First-principles data

* anatase-type ZrO₂, +3% axial strain in the [001] direction: GGA-PBEsol unit-cell parameter a 3.962 angstrom, c-axis length 10.98 angstrom, D_calc 4.749 g/cm^3, average nearest-neighbor distance ⟨d_NN⟩ 2.061 angstrom, shortest Zr–X distance (X in the first shell) 2.061 angstrom, maximum first-shell bond length around zirconium 2.176 angstrom; vs measured: unstrained ZrO2 (α, P21/c): density = 5.68 g/cm³